First-principles data

- bare W(110), C atom (bonded to 2 H and 2 C; one of 2 alike) of intact adsorbed (benzene)(1,3-cyclohexadiene)ruthenium, coverage 0.88 per nm²: r2SCAN+rVV10 (remark: partly dissociated, with a bond stretched by over 18%) distance from C to its nearest bonded H neighbour 1.09 Å, d_max(C–H) 1.10 Å, minimum bond distance r_min(C–C) 1.51 Å, C-C bond length (max) 1.53 Å, vertical position with respect to the top non-H surface atom prior to adsorption 3.9 Å
- monoclinic ZrO2(-111) hydroxylated to 4.5 bridged OH groups/nm², C atom (bonded to 3 H and C; C-C 1.53 Å) of intact adsorbed AlEt3, adsorption density 0.75 nm⁻²: r2SCAN+rVV10 (remark: a bond of the surface opens) distance from C to its nearest bonded H neighbour 1.09 Å, d_max(C–H) 1.10 Å, vertical position with respect to the top non-H surface atom prior to adsorption 2.0 Å